- Mg2Ni (I4/mcm): revTPSS (remark: doubtful: it includes the strain energy of another functional's geometry) energy relative to the P6222 structure 7.45 meV/atom